When a surface Hf atom (bonded to 5 O and 2 F; 1.4 Å below the surface's top heavy atom; one of 4 alike) of (001) facet of monoclinic-phase HfO2, fluorinated to 7.6 bridging F per nm² is calculated with HSE06 ΔSCF on r2SCAN+rVV10 geometries (remark: its lab check passed, but had no case like this; one of several forms of this termination; the surface is metastable, as it has a lower form; less sure for a transition metal in a compound), the Hf 4f7/2 relative binding energy (substrate line set to zero) is 0.32 eV.
We ran PBEsol ΔSCF on r2SCAN+rVV10 geometries on a Hf atom (in C9H23HfN3; bonded to 3 N, and to 2 O of the surface) of the adsorbed product of the step O-Hf(NEtMe)3* + H → O-Hf(NEtMe)2(NMeCHMe)* + H2 (earlier: Hf(NEtMe)4 binds at O-H and loses NEtMe as HNEtMe) on low-cristobalite SiO2 (101) facet terminated by single silanols at 4.9/nm² (coverage = 0.61/nm2) (remark: not checked against measurements; the product may have lower forms; less sure for a transition metal in a compound) and found that its Hf 4f7/2 core-level shift (CLS) referenced to Hf coordinated by 4 N in the free Hf(NEtMe)4 molecule is 0.48 eV.
We ran r2SCAN ΔSCF on r2SCAN+rVV10 geometries on a Hf atom (bonded to 4 Br, and to 3 O of the surface) of intact adsorbed HfBr4 on OH-terminated 4H-SiC(0001) (one OH per surface Si atom) (coverage = 1.02/nm2) (remark: not checked against measurements; an idealized termination; less sure for a transition metal in a compound) and found that its XPS chemical shift of Hf 4f7/2 vs. Hf bonded to 4 Br in HfBr4(g) is -2.09 eV, its Hf 4f7/2 XPS shift due to initial-state effects, relative to Hf with 4 bonded Br neighbors in HfBr4 vapor is -0.94 eV and its final-state term of ΔBE(Hf 4f7/2) vs. gas-phase HfBr4 (reference Hf bonded to 4 Br) is -1.15 eV.
We ran PBEsol ΔSCF on r2SCAN+rVV10 geometries on a Hf atom (in Cl3Hf; bonded to 3 Cl, and to 2 O of the surface) of reacted HfCl4 (split into Cl3Hf (on Mo and O) and Cl (on Mo)) on Mo(110)-(2×1) with 0.5 ML of O in threefold hollow sites (coverage = 0.89/nm2) (remark: not checked against measurements; other products may be lower; less sure for a transition metal in a compound) and found that its ΔBE(Hf 4f7/2) vs. Hf bonded to 4 Cl in gas-phase HfCl4, after adding the work function Φ of the adsorbate-free surface is -2.57 eV.